## W (110), bare, reaction SiH3(nBu) → C4H11Si* + H* (by C-H scission; SiH3(nBu) = butylsilane), 1.13 nm² slab cell, gas phase at 10 Pa
transition-state theory on r2SCAN+rVV10 results
remark: this method missed its lab check on sticking probabilities; a lower path may exist; with estimated vibrations
log10 of the prefactor of the reaction from the adsorbed state in s⁻¹ (250 °C): 13.2
log10 of the rate constant of the reaction from the adsorbed state in s⁻¹ (250 °C): 5.9

## single gas-phase pair of neutral Cl and Cr atoms, spin-polarized (unrestricted), lowest state found
scalar-relativistic Hartree-Fock results
remark: unlike r2SCAN's
net number of unpaired spins (0.25 Å apart): 3
net number of unpaired spins (0.35 Å apart): 3
net number of unpaired spins (1 Å apart): 5

## O2* → 2 O* on O-precovered Rh(211) (16.9 O/nm²), simulation cell of 1.07 nm² in the surface plane
harmonic transition-state theory on rev-vdW-DF2 results
remark: this method missed its lab check on clean surfaces' barriers; the surface itself rearranges; the layer rearranges into a higher form than its reference, and a lower one may exist; the layer has a lower arrangement that the search missed; may include a further rebuilding of the surface; the layer is metastable
log10 of the forward rate constant in s⁻¹ (200 °C): 8.6
log10 of the forward rate constant in s⁻¹ (300 °C): 9.4
log10 of the forward rate constant in s⁻¹ (400 °C): 10.0

## hydroxylated α-Al2O3(0001) (15.3 bridging OH per nm²) with adsorbed Ge2H6, molecular adsorbate, areal density 0.73 nm⁻²
ωB97M-V//r2SCAN+rVV10 results
remark: not checked against measurements
adsorption energy (negative if bound): -0.44 eV

## monoclinic HfO2 in P2_1/c, #14, ruthenium interstitial (Ru_i)
DD-RSH-CAM results
remark: a lower state may be missing; less sure for a partly filled d or f shell; an unsure finite-size correction; the carriers may be the host's own; a charge may not be stable; this method missed its lab check
transition level above valence band (+5/+4): 0.39 eV
transition level below conduction band (+5/+4): 6.40 eV

## AlMe2Cl adsorbed on diamond(100)-(2×1), with one H on each dimer atom, molecular adsorbate, areal density 0.99 nm⁻²
RPA+rSE@PBEsol//r2SCAN+rVV10 results
remark: not checked against measurements; counts from the monomer, though the vapour can be largely dimers
adsorption energy (negative if bound): -0.42 eV

## Si32P4O74 model of phosphosilicate glass with one phosphorus atom per eight silicon atoms, reaction P-O + HCl → P-Cl + H-O of one molecule with one P-O bond, one site chosen for a low-lying TS, bond length 1.58 Å, attacked P neighbors: 4 O, leaving O neighbors: 1 P + 1 Si, P–O–Si angle: 137°
r2SCAN+rVV10 results
remark: not checked against measurements; the glass is a bond-switching model
energy of the molecule beside the bond before it reacts (relative to the free gas and the empty glass): -0.25 eV

## reaction Ir(MeCp)(cod)(g) + 75/2 H2O2(g) → Ir(s) + 14 CO2(g) + 47 H2O(g), cod: 1,5-cyclooctadiene
RPBE//rev-vdW-DF2 results
remark: this method missed its lab check, putting depositions too far uphill
electronic reaction energy: -119.53 eV
reaction free energy with each gas at 1 bar (200 °C): -135.10 eV
reaction free energy with each gas at 1 bar (300 °C): -138.18 eV
reaction free energy with each gas at 1 bar (400 °C): -141.17 eV

## amorphous InGaZnO4 of low density (4.75 g/cm³), O atom (bonded to 1 In and 2 Ga; 2.76 Å from the defect) at an O vacancy holding one H (charge -1; as H on metal; the missing O was bonded to 1 Ga and 3 Zn; nearest metals Ga at 1.7 Å, Zn at 1.8 Å, Zn at 2.1 Å, Ga at 3.7 Å and In at 3.7 Å)
r²SCAN results
remark: not checked against measurements; a learned potential made the glass; it may ionize in a larger cell; metals trap two of the electrons, and in HSE06 such forms are almost never as stable as charge +1; without the cell's charged background, about 0.2 eV higher per unit of positive charge; with the core hole its sign may differ
initial-state O 1s binding-energy shift (relative to its element's mean in the defect-free film): 0.29 eV
initial-state O 1s binding-energy shift (relative to the same atom without the defect): -0.03 eV

## In-Ga-O in the amorphous phase (In:Ga at. ratio 3:1), O atom (bonded to 2 In and 1 Ga; to 2 In and 2 Ga without the defect; 3.25 Å from the defect) at an O vacancy holding two H (charge +2; as one H on metal and a hydroxyl; the missing O was bonded to 1 In and 2 Ga; nearest metals Ga at 1.7 Å, Ga at 2.2 Å, In at 2.4 Å, In at 3.2 Å and Ga at 3.4 Å)
r²SCAN results
remark: not checked against measurements; a learned potential made the glass; includes a lasting rearrangement of the glass; without the cell's charged background, about 0.2 eV higher per unit of positive charge; with the core hole its sign may differ
initial-state O 1s binding-energy shift (relative to its element's mean in the defect-free film): 0.30 eV
initial-state O 1s binding-energy shift (relative to the same atom without the defect): -0.10 eV

## bare Ru(0001), reaction RuCpEt(CO)2 → Ru(C5H5)Et(CO)* + CO* (RuCpEt(CO)2 = dicarbonyl(cyclopentadienyl)(ethyl)ruthenium) at a full inhibitor layer of bis(dimethylamino)dimethylsilane (bound by SiMe2(NMe2)2 → SiC6H17N2* + ½ H2; 1.9 per nm²), less one molecule per cell,, 1.57 nm² cell, gas at 10 Pa
transition-state theory on optB88-vdW//r2SCAN+rVV10 results
remark: not checked against measurements; an unconfirmed saddle; with estimated vibrations
log10 of the net rate per site in s⁻¹, ignoring competing reactions (150 °C): 4.2
log10 of the net rate per site in s⁻¹, ignoring competing reactions (250 °C): 4.2
log10 of the net rate per site in s⁻¹, ignoring competing reactions (350 °C): 4.1

## amorphous SiO2 after drying, with 1.4 free OH/nm² and exposed, strained Si centers, C atom (in CH3; bonded to 3 H, and to Si of the surface) of reacted AlMe2Cl (split into CH3AlCl (on O) and CH3 (on Si)), 0.69 nm⁻² coverage
r2SCAN ΔSCF on r2SCAN+rVV10 geometries results
remark: not checked against measurements; one small patch, and a learned potential made the glass; the surface is metastable, as it has a lower form; other products may be lower
core-level C 1s binding-energy shift (relative to C bonded to 3 H and Al in gaseous AlMe2Cl): 0.61 eV
initial-state part of the C 1s shift (relative to C bonded to 3 H and Al in gaseous AlMe2Cl): 1.21 eV
final-state (screening) part of the C 1s shift (relative to C bonded to 3 H and Al in gaseous AlMe2Cl): -0.60 eV

## strontium rhodium arsenide SrRh6As4 in P-6m2, #187, geometry optimized at the r²SCAN level
r2SCAN + SOC results
mean Fermi velocity: 3.51 ×10⁵ m/s

## gaseous InH(SiMe3), name: hydrido(trimethylsilyl)indium
ωB97M-V//ωB97X-D3(BJ) results
remark: not checked against measurements
adiabatic electron affinity: 1.39 eV

## O at a Σ17(530)[001] STGB of bcc Mo, 1 solute atom per 0.87 nm²
r²SCAN results
remark: this method missed its lab check
segregation energy from an interstitial site in bulk Mo (negative if bound) (most stable site): -2.30 eV

## hexagonal CdSe, cobalt interstitial (Co_i)
HSE06 results
distance from the Co atom to its nearest neighbour, Se (charge +2): 2.43 Å
distance from the Co atom to its nearest neighbour, Se (charge +1): 2.44 Å